First-principles data

melt-quenched amorphous InGaZnO$_4$ (quench rate 3 K/ps), In atom (bonded to 6 O; to 5 O without the defect; 3.35 Å from the defect) at interstitial H (charge -1; as H on metal; nearest metals Zn at 1.6 Å, In at 1.8 Å, In at 3.4 Å, In at 3.4 Å and Zn at 3.4 Å) | DFT (r2SCAN) (remark: not checked against measurements; a learned potential made the glass; usually not the lowest form at this charge; includes a lasting rearrangement of the glass; without the cell's charged background, about 0.2 eV higher per unit of positive charge; with the core hole its sign may differ) | initial-state In 1s core-level binding energy shift relative to the In average in the defect-free film -0.41 eV | initial-state ΔBE(In 1s) vs. the same atom without the defect 0.09 eV
gas-phase dissociative ionization e⁻ + V(OMe)3 → V(OMe)2 + OCH3⁺ (rearranged) + 2 e⁻ | B2GP-PLYP-D3(BJ)//ωB97X-D3(BJ) (remark: not checked against measurements) | thermodynamic threshold (T = 0 K) 10.57 eV
(0001) surface of LaF$_3$, reaction La* + F* + HI(g) → LaI* + HF(g) at a top La atom (originally bonded to 9 F), surface area of 1.33 nm² per cell | rev-vdW-DF2//r2SCAN+rVV10 (remark: not checked against measurements) | reaction energy of the ligand's uptake -0.05 eV
bare (100) face of TiN, MoO2Cl2 adsorbed on a full inhibitor layer of bis(dimethylamino)dimethylsilane (bound by SiMe2(NMe2)2 → SiC4H12N* + C2H6N*; 1.1 per nm²), A = 1.78 nm² per cell | r2SCAN+rVV10 (remark: not checked against measurements) | molecular adsorption energy, E(surface + molecule) − E(surface) − E(molecule) -4.08 eV
gas-phase reaction Si(OH)(OtBu)3 + NH3 → Si(NH2)(OH)(OtBu)2 + tBuOH | PBE0-D3(BJ) | modulus of the imaginary harmonic frequency of the transition structure 741 cm⁻¹ | d(N-H) of the breaking bond in the transition state 1.164 Å | d(Si-O) of the breaking bond in the transition state 2.137 Å | forming O-H bond length in the transition state 1.333 Å | forming Si-N bond length in the transition state 1.857 Å
MoO$_2$Br adsorbed on the Mo (110) facet | optB88-vdW//rev-vdW-DF2 (remark: the same calculation in rev-vdW-DF2 missed its lab check on binding energies; some starts fell apart, so it may be short-lived) | harmonic free energy of adsorption at 10 Pa and 200 °C -4.11 eV | harmonic free energy of adsorption at 10 Pa and 300 °C -3.81 eV | harmonic free energy of adsorption at 10 Pa and 400 °C -3.51 eV
gaseous SiOBr2⁻, doublet, anion of: dibromooxosilicon | ωB97X-D3(BJ) | Hirshfeld charge on Si 0.13 e | Hirshfeld charge on O -0.56 e | Hirshfeld charge on each Br atom -0.29 e | Hirshfeld ρ$_s$(Si) 0.57 | Hirshfeld ρ$_s$(O) 0.15 | per-atom Br Hirshfeld spin population 0.14
paired Si_Hf and V_O at the 180° DW on (010) in o-HfO$_2$ (Pca2_1), Pbca-type DW (tetragonal-mode reversal, no polar-layer shift), charge state 0, complex at (0, 0, 0) and (0.25, -0.25, -0.25) of the nonpolar parent, 3-coordinate O site, 53 Å² of DW per complex | HSE06 on r2SCAN+rVV10 geometries (remark: not checked against measurements; the defect partly reverses its neighbours) | binding energy of the defect to the domain wall, positive for attraction -0.023 eV | magnitude of ΔE between the domains on either side of the wall 0.009 eV